At the DFT (r2SCAN) level, copper(III) oxide(110) in Fdd2 (slab thickness = 11.2 Å) shows a CBM depth below vacuum of 7.2 eV.
According to optB88-vdW, Ga₃Ge₂PtSc₂Y in Amm2 has a near-Fermi-level density of states (DOS, window half-width ≈ 0.2 eV) of 0.470 states/eV per atom.
At the DFT (r2SCAN) level, AgCu₄Zn₅(101) in P4/mmm (slab thickness = 11.2 Å) shows a near-Fermi-level density of states (DOS, window half-width ≈ 0.2 eV) of 0.262 states/eV per atom.
According to DFT (PBEsol), CoGeNb(100) in Pnma (slab thickness = 9.4 Å) has a surface formation energy of 2.9 J/m^2.
According to DFT (r2SCAN), P substituting for Te (2-fold site) in Al5Sb3Te3 in Pm (1 in 9) has a substitutional energy of 1.3 eV.
According to MACE-MPA-0 (machine-learned potential), InNb₃(110) in P4/mmm (slab thickness = 12.0 Å) has a surface formation energy of 1.6 J/m^2.
At the PET-OMat-S (machine-learned potential) level, La3Co2Si2N3 in I4/mmm shows a lowest zone-center optical phonon frequency (negative if imaginary) of 77.98 cm^-1.
At the DFT (r2SCAN) level, WRhNi4 in F-43m shows a volume of 12 Å^3/atom.
According to DD-RSH-CAM, a Pb dopant on a Zn site in chalcopyrite-type zinc silicon phosphide (substitution level 1/8) has a theoretical HOMO-LUMO gap of 0.000 eV and a maximum local spin moment of 0.000 Bohr magnetons.
At the DFT (r2SCAN) level, AlBiO₄(100) in Cmmm (slab thickness = 6.5 Å) shows a surface formation energy of 1.5 J/m^2.
According to DFT (PBEsol), silver(II) sulfate in I4̄ has an enthalpy of formation of -1.0 eV atom⁻¹.
According to DFT (r2SCAN), a Co dopant on a Ni site (site 1 of 3) in Fe₅MnNi₆ in P4/mmm (8.33% Co-doped) has a near-Fermi-level density of states (DOS, window half-width ≈ 0.4 eV) of 0.672 states/eV per atom, a spin polarisation near the Fermi level of -58.73 %, a net spin magnetic moment per cell of 45.59 Bohr magnetons and a maximum local spin moment of 3.668 Bohr magnetons.
At the MS-B86bl level, Pt3Si in I4/mcm shows a near-Fermi-level density of states (DOS, window half-width ≈ 0.4 eV) of 0.395 states/eV per atom.
According to DFT (r2SCAN), Ba4Sn3SiGe4 in P1 has a volume of 31 Å^3/atom.
According to DFT (PBEsol), a neutral Zn antisite on the Mg site (site 3 of 3) in CdMg₃S₆Zn₂ in Cm (36-atom host supercell) has a theoretical largest energy gap near the Fermi level of 2.075 eV and a theoretical HOMO-LUMO gap of 2.075 eV.
At the r2SCAN+rVV10 level, an O dopant on a F site (site 1 of 2) in a sheet of F₆PdTa (substitution level 1/24) shows a substitutional energy of 1.0 eV.
According to DFT (r2SCAN), NbRh₃Ti₂ in P4/mmm has a unit cell dimension a of 2.942 Å and a unit cell dimension c of 10.42 Å.
At the DFT (r2SCAN) level, CuLa₆Se₅(010) in C2/m (slab thickness = 12.7 Å) shows a surface formation energy of 0.9 J/m^2.
At the TM level, a neutral Pt antisite on the vanadium site in Hf₂PtV₃ in R3̄m (24-atom host supercell) (remark: doubtful: the cell isn't fully relaxed) shows a near-Fermi-level density of states (DOS, window half-width ≈ 0.4 eV) of 0.903 states/eV per atom.
According to r2SCAN+D3(BJ)-ATM+SOC, a Br dopant on a P site in cadmium silicon phosphide chalcopyrite (substitution level 1/16) (remark: doubtful: it includes the strain energy of another functional's geometry) has a substitutional energy of 1.6 eV.
According to vdW-DF3-opt1, a Hf dopant on an Al site (site 2 of 3) in Al₆Fe in Cmcm (substitution level 1/24) (remark: doubtful: it includes the strain energy of another functional's geometry) has a substitutional energy of -0.3 eV.
According to DFT (r2SCAN), As₂Ga₂In₅Sb₅ in Cm has a near-Fermi-level density of states (DOS, window half-width ≈ 0.4 eV) of 0.052 states/eV per atom.
According to r2SCAN+rVV10, AuCo₄Cu₅Hf₆ in Amm2 (remark: doubtful: it includes the strain energy of another functional's geometry) has a ΔH_mix relative to Hf₃Co₂Au₃ (P6̄2m) and Hf₃Co₂Cu₃ (P6̄2m) of -3.526 meV atom⁻¹.
According to HISS, Ta₅Ti(010) in P2₁/m (slab thickness = 9.2 Å) has a theoretical Eg of 0.0 eV.